First-principles data

| crystal | symmetry | functional | remark | enthalpy of mixing ΔH_mix from the F-43m end members GaN and AlN [meV atom⁻¹] |
|---|---|---|---|---|
| Al3GaN4 | P-43m | rSCAN | doubtful: it includes the strain energy of another functional's geometry | 0.231 |
| CuAu-ordered Al0.5Ga0.5N | - | PET-OMAD-S (machine-learned potential) | - | -2.476 |
| ordered Al0.25Ga0.75N | P-43m, no. 215 | PET-OMAD-S (machine-learned potential) | - | -1.690 |